Computed values

| formula | space group | system | method | result |
|---|---|---|---|---|
| Pd4PtTe | C2/m, No. 12 | - | PBEsol | volume 15.6 Å³ per atom |
| Rb2ScRuO6 | Fm-3m, No. 225 | - | PBEsol+DMFT | largest lasting moment of a d shell in the paramagnet 0.375 μB; largest instantaneous moment of a d shell 1.735 μB; mass enhancement of the quasiparticles 1.194 |
| BaSr3O8 | Fmmm, No. 69 | under uniaxial strain of -2% in the [001] direction | RS-DDH | computed band gap 5.36 eV |
| Ti2Co4GaAl | P4/mmm, No. 123 | P4/mmm atomic arrangement with 67% mixed pairs | r²SCAN | density of states within about 0.4 eV of the Fermi level 0.328 states/eV per atom; spin polarisation near the Fermi level 81.40 %; largest spin moment on one atom 0.865 μB; energy relative to the P4/mmm order with 100% unlike pairs 94.69 meV/atom |
| Y6FeAs2 | P-62m | - | PBEsol | density 5.810 g/cm³; mean distance to the nearest neighbour 2.926 Å; lattice constant a 7.809 Å; lattice constant c 4.000 Å; mean distance from the As site to its 9 nearest neighbours 3.072 Å |
| Mg2Sn2P3As | C2, No. 5 | - | MN15-L | computed band gap 1.84 eV |
| ZnV2Se4 | C2/m, No. 12 | ε_biax = +1.5% in the (001) plane | PBEsol | density of states within about 0.2 eV of the Fermi level 0.496 states/eV per atom; energy relative to the unstrained cell 3.065 meV/atom; mean in-plane stress, positive in tension 2.020 GPa |
| Au2CuIn | Pmmn, No. 59 | - | PBEsol | volume 16.6 Å³ per atom |